DFT results

formula	case	theory	remark	lattice thermal conductivity at 300 K (free paths limited by boundaries to 20 nm) [W/(m K)]	lattice thermal conductivity at 300 K (free paths limited by boundaries to 100 nm) [W/(m K)]	lattice thermal conductivity at 300 K (free paths limited by boundaries to 1000 nm) [W/(m K)]
3C-silicon carbide	Zn on the C site, charge +4, Zn relaxed off the site, like an interstitial beside a vacancy, no free-carrier scattering, 1e20 defects/cm³	PBEsol (partly with r2SCAN force constants) + T-matrix and Boltzmann transport	the same calculation in r2SCAN missed its lab check on dopants that give free carriers; the defect's scattering is probably a little low; may not be converged in the phonon mesh; from a small supercell, whose images affect the defect strongly	25.9	48.8	70.7